{"compound": "aqueous-phase deprotonation step [Zr(H3SiO4)(OH)3(H2O)2] → [Zr(H3SiO4)(OH)4(H2O)]⁻ + H⁺", "system": "ligand, in any protonation state: silicate", "method": "DLPNO-CCSD(T)/CBS//B3LYP-D4 plus ωB97M-V/SMD solvation with no outer waters and a literature proton hydration energy", "remark": "the same calculation in ωB97M-V/SMD missed its lab check; the method's mean absolute error on like measurements is 4.4 log units", "pKa (25 °C)": 9.8}
{"compound": "the aqueous equilibrium [Al(C6H6O7)(H2O)3]⁺ ⇌ [Al(C6H5O7)(H2O)3] + H⁺", "system": "ligand, in any protonation state: citrate", "method": "ωB97M-V/C-PCM//B3LYP-D4 with no outer waters and a literature proton hydration energy", "remark": "the same calculation in ωB97M-V/SMD missed its lab check", "pKa (25 °C)": -4.2}
{"compound": "reaction [Cr(NH3)2(H2O)4]³⁺ ⇌ [Cr(NH3)2(OH)(H2O)3]²⁺ + H⁺ in aqueous solution", "method": "ωB97M-V/SMD//B3LYP-D4 with no outer waters and a literature proton hydration energy", "remark": "this method missed its lab check; the method's mean absolute error on like measurements is 4.1 log units", "pKa (25 °C)": -4.0, "standard reaction Gibbs energy at 25 °C [kJ mol⁻¹]": -23.0}
{"compound": "[TaF4(OH)2]⁻ = [TaOF4(OH)]²⁻ + H⁺ (aqueous)", "method": "PBE0-D3(BJ)/SMD//B3LYP-D4 with no outer waters and a literature proton hydration energy", "remark": "the same calculation in ωB97M-V/SMD missed its lab check; the method's mean absolute error on like measurements is 4.1 log units", "pKa (25 °C)": 11.3}
{"compound": "[AlF(H2O)5]²⁺(aq) ⇌ [AlF(OH)(H2O)4]⁺(aq) + H⁺(aq)", "method": "ωB97M-V/SMD//B3LYP-D4 with 12 explicit outer waters", "remark": "this method missed its lab check; the method's mean absolute error on like measurements is 1.6 log units", "pKa (25 °C)": 5.2, "standard reaction Gibbs energy at 25 °C [kJ mol⁻¹]": 29.6}
{"compound": "aqueous equilibrium C6H11N3O2²⁺ ⇌ C6H10N3O2⁺ + H⁺", "system": "ligand, in any protonation state: L-histidinate", "method": "LC-ωPBE-D3(BJ)/SMD//B3LYP-D4 with no outer waters and a literature proton hydration energy", "remark": "the same calculation in ωB97M-V/SMD missed its lab check; the method's mean absolute error on like measurements is 3.8 log units", "pKa (25 °C)": 0.7}
{"compound": "the aqueous equilibrium [Au(OH)3(H2O)] ⇌ [Au(OH)4]⁻ + H⁺", "method": "r2SCAN-D4/SMD//B3LYP-D4 with no outer waters and a literature proton hydration energy", "remark": "the same calculation in ωB97M-V/SMD missed its lab check; the method's mean absolute error on like measurements is 4.0 log units", "pKa (25 °C)": 2.5}
{"compound": "aqueous-phase deprotonation step [WO2F2(H2O)2] → [WO2F2(OH)(H2O)]⁻ + H⁺", "method": "ωB97M-V/SMD//B3LYP-D4 with 12 explicit outer waters", "remark": "this method missed its lab check; the method's mean absolute error on like measurements is 1.6 log units", "pKa (25 °C)": 1.5, "standard reaction Gibbs energy at 25 °C [kJ mol⁻¹]": 8.7}
{"compound": "[WO2F2(OH)(H2O)]⁻ = [WO2F2(OH)2]²⁻ + H⁺ (aqueous)", "method": "DLPNO-CCSD(T)/CBS//B3LYP-D4 plus ωB97M-V/SMD solvation with no outer waters and a literature proton hydration energy", "remark": "the same calculation in ωB97M-V/SMD missed its lab check; the method's mean absolute error on like measurements is 4.4 log units", "pKa (25 °C)": 11.9}
{"compound": "the aqueous equilibrium [In(NO3)(H2O)5]²⁺ ⇌ [In(NO3)(OH)(H2O)4]⁺ + H⁺", "system": "ligand, in any protonation state: nitrate", "method": "ωB97M-V/SMD//B3LYP-D4 with no outer waters and a literature proton hydration energy", "remark": "this method missed its lab check; the method's mean absolute error on like measurements is 4.1 log units", "pKa (25 °C)": -1.1, "standard reaction Gibbs energy at 25 °C [kJ mol⁻¹]": -6.4}
{"compound": "[Ni(C2H3N3)(H2O)5]²⁺(aq) ⇌ [Ni(C2H2N3)(H2O)5]⁺(aq) + H⁺(aq)", "system": "ligand, in any protonation state: 1,2,4-triazole", "method": "ωB97M-V/SMD//B3LYP-D4 with no outer waters and a literature proton hydration energy", "remark": "this method missed its lab check; the method's mean absolute error on like measurements is 4.1 log units", "pKa (25 °C)": 4.2, "standard reaction Gibbs energy at 25 °C [kJ mol⁻¹]": 23.9}
{"compound": "the aqueous equilibrium [TiO(H2O)5]²⁺ ⇌ [Ti(OH)3(H2O)3]⁺ + H⁺", "method": "LC-ωPBE-D3(BJ)/SMD//B3LYP-D4 with no outer waters and a literature proton hydration energy", "remark": "the same calculation in ωB97M-V/SMD missed its lab check; the method's mean absolute error on like measurements is 4.1 log units", "pKa (25 °C)": -1.3}
{"compound": "the aqueous equilibrium C2H3O2S⁻ ⇌ C2H2O2S²⁻ + H⁺", "system": "ligand, in any protonation state: thioglycolate", "method": "ωB97M-V/SMD//B3LYP-D4 with no outer waters and a literature proton hydration energy", "remark": "this method missed its lab check; the method's mean absolute error on like measurements is 3.0 log units", "pKa (25 °C)": 18.0, "standard reaction Gibbs energy at 25 °C [kJ mol⁻¹]": 103.0}
{"compound": "reaction [Ni(H2O)6]³⁺ ⇌ [Ni(OH)(H2O)5]²⁺ + H⁺ in aqueous solution", "method": "ωB97M-V/C-PCM//B3LYP-D4 with no outer waters and a literature proton hydration energy", "remark": "the same calculation in ωB97M-V/SMD missed its lab check; a ligand is largely a radical, so the oxidation state is only formal", "pKa (25 °C)": -30.8}
{"compound": "aqueous-phase deprotonation step [Cu(C3H3O4)(H2O)2] → [Cu(C3H2O4)(H2O)2]⁻ + H⁺", "system": "ligand, in any protonation state: malonate", "method": "ωB97M-V/SMD//B3LYP-D4 with no outer waters and a literature proton hydration energy", "remark": "this method missed its lab check; the method's mean absolute error on like measurements is 4.1 log units", "pKa (25 °C)": 7.1, "standard reaction Gibbs energy at 25 °C [kJ mol⁻¹]": 40.3}
{"compound": "the aqueous equilibrium [Sb(C2H4NO2)(OH)2(H2O)] ⇌ [Sb(C2H4NO2)(OH)3]⁻ + H⁺", "system": "ligand, in any protonation state: glycinate", "method": "PBE0-D3(BJ)/SMD//B3LYP-D4 with 12 explicit outer waters", "remark": "the same calculation in ωB97M-V/SMD missed its lab check; the method's mean absolute error on like measurements is 2.2 log units; a species may have a lower form", "pKa (25 °C)": 6.2}
{"compound": "aqueous equilibrium [Zn(C4H5O6)(H2O)4]⁺ + H2O ⇌ [Zn(C4H4O6)(H2O)5] + H⁺", "system": "ligand, in any protonation state: L-tartrate", "method": "r2SCAN-D4/SMD//B3LYP-D4 with 12 explicit outer waters", "remark": "the same calculation in ωB97M-V/SMD missed its lab check; the method's mean absolute error on like measurements is 2.6 log units", "pKa (25 °C)": 1.1}
{"compound": "aqueous-phase deprotonation step [GeF(OH)3(H2O)] → [GeF(OH)4]⁻ + H⁺", "method": "r2SCAN-D4/SMD//B3LYP-D4 with no outer waters and a literature proton hydration energy", "remark": "the same calculation in ωB97M-V/SMD missed its lab check; the method's mean absolute error on like measurements is 4.0 log units", "pKa (25 °C)": 4.1}
{"compound": "aqueous-phase conversion of [Pd(OH)3(H2O)3]⁺ to [Pd(OH)4(H2O)2] with release of H⁺", "method": "ωB97M-V/SMD//B3LYP-D4 with 12 explicit outer waters", "remark": "this method missed its lab check; the method's mean absolute error on like measurements is 1.6 log units", "pKa (25 °C)": 3.9, "standard reaction Gibbs energy at 25 °C [kJ mol⁻¹]": 22.4}
{"compound": "aqueous-phase deprotonation step [Sb(H3SiO4)(OH)2(H2O)] → [Sb(H2SiO4)(OH)2(H2O)]⁻ + H⁺", "system": "ligand, in any protonation state: silicate", "method": "LC-ωPBE-D3(BJ)/SMD//B3LYP-D4 with no outer waters and a literature proton hydration energy", "remark": "the same calculation in ωB97M-V/SMD missed its lab check; the method's mean absolute error on like measurements is 4.1 log units", "pKa (25 °C)": 13.3}
{"compound": "[Ga(H3SiO4)(H2O)5]²⁺(aq) ⇌ [Ga(H3SiO4)(OH)(H2O)4]⁺(aq) + H⁺(aq)", "system": "ligand, in any protonation state: silicate", "method": "r2SCAN-D4/SMD//B3LYP-D4 with no outer waters and a literature proton hydration energy", "remark": "the same calculation in ωB97M-V/SMD missed its lab check; the method's mean absolute error on like measurements is 4.0 log units", "pKa (25 °C)": -1.0}
{"compound": "[AuCl(H2O)3]²⁺(aq) ⇌ [AuCl(OH)(H2O)2]⁺(aq) + H⁺(aq)", "method": "ωB97M-V/SMD//B3LYP-D4 with 12 explicit outer waters", "remark": "this method missed its lab check; the method's mean absolute error on like measurements is 1.6 log units", "pKa (25 °C)": -3.4, "standard reaction Gibbs energy at 25 °C [kJ mol⁻¹]": -19.3}
{"compound": "aqueous-phase deprotonation step [AsCl(OH)2] → [AsOCl(OH)]⁻ + H⁺", "method": "ωB97M-V/SMD//B3LYP-D4 with 12 explicit outer waters plus a DLPNO-CCSD(T) correction found without them", "remark": "the same calculation in ωB97M-V/SMD missed its lab check; the method's mean absolute error on like measurements is 1.9 log units", "pKa (25 °C)": 6.2}
{"compound": "the aqueous equilibrium [Ge(C2H3O2)(OH)3(H2O)] ⇌ [Ge(C2H3O2)(OH)4]⁻ + H⁺", "system": "ligand, in any protonation state: acetate", "method": "ωB97M-V/SMD//B3LYP-D4 with no outer waters and a literature proton hydration energy", "remark": "this method missed its lab check; the method's mean absolute error on like measurements is 4.1 log units", "pKa (25 °C)": -0.1, "standard reaction Gibbs energy at 25 °C [kJ mol⁻¹]": -0.7}
{"compound": "aqueous-phase deprotonation step [CrO2F(OH)] → [CrO3F]⁻ + H⁺", "method": "ωB97M-V/C-PCM//B3LYP-D4 with no outer waters and a literature proton hydration energy", "remark": "the same calculation in ωB97M-V/SMD missed its lab check", "pKa (25 °C)": -9.3}
{"compound": "acid dissociation [Ce(C2H3O2)(H2O)7]²⁺ ⇌ [Ce(C2H3O2)(OH)(H2O)5]⁺ + H2O + H⁺ in water", "system": "ligand, in any protonation state: acetate", "method": "ωB97M-V/C-PCM//B3LYP-D4 with no outer waters and a literature proton hydration energy", "remark": "the same calculation in ωB97M-V/SMD missed its lab check", "pKa (25 °C)": 4.4}
{"compound": "aqueous equilibrium [Ge(C4H4O6)(OH)3(H2O)]⁻ ⇌ [Ge(C4H3O6)(OH)3]²⁻ + H2O + H⁺", "system": "ligand, in any protonation state: L-tartrate", "method": "ωB97M-V/SMD//B3LYP-D4 with 12 explicit outer waters plus a DLPNO-CCSD(T) correction found without them", "remark": "the same calculation in ωB97M-V/SMD missed its lab check; the method's mean absolute error on like measurements is 1.9 log units", "pKa (25 °C)": 4.3}
{"compound": "acid dissociation C6H6NO2⁺ ⇌ C6H5NO2 + H⁺ in water", "system": "ligand, in any protonation state: picolinate", "method": "r2SCAN-D4/SMD//B3LYP-D4 with no outer waters and a literature proton hydration energy", "remark": "the same calculation in ωB97M-V/SMD missed its lab check; the method's mean absolute error on like measurements is 3.4 log units", "pKa (25 °C)": -0.5}
{"compound": "acid dissociation C6H10N3O2⁺ ⇌ C6H9N3O2 + H⁺ in water", "system": "ligand, in any protonation state: L-histidinate", "method": "r2SCAN-D4/SMD//B3LYP-D4 with no outer waters and a literature proton hydration energy", "remark": "the same calculation in ωB97M-V/SMD missed its lab check; the method's mean absolute error on like measurements is 3.4 log units", "pKa (25 °C)": 5.7}
{"compound": "the aqueous equilibrium [AsO2(HO2)(OH)]⁻ ⇌ [AsO3(HO2)]²⁻ + H⁺", "system": "ligand, in any protonation state: peroxide", "method": "DLPNO-CCSD(T)/CBS//B3LYP-D4 plus ωB97M-V/SMD solvation with no outer waters and a literature proton hydration energy", "remark": "the same calculation in ωB97M-V/SMD missed its lab check; the method's mean absolute error on like measurements is 4.4 log units", "pKa (25 °C)": 13.4}
{"compound": "aqueous-phase deprotonation step [PO(OH)3] → [PO2(OH)2]⁻ + H⁺", "method": "DLPNO-CCSD(T)/CBS//B3LYP-D4 plus ωB97M-V/SMD solvation with no outer waters and a literature proton hydration energy", "remark": "the same calculation in ωB97M-V/SMD missed its lab check; the method's mean absolute error on like measurements is 4.4 log units", "pKa (25 °C)": 1.4}
{"compound": "[TaF(OH)5]⁻ = [TaOF(OH)4]²⁻ + H⁺ (aqueous)", "method": "r2SCAN-D4/SMD//B3LYP-D4 with 12 explicit outer waters", "remark": "the same calculation in ωB97M-V/SMD missed its lab check; the method's mean absolute error on like measurements is 2.6 log units", "pKa (25 °C)": 4.8}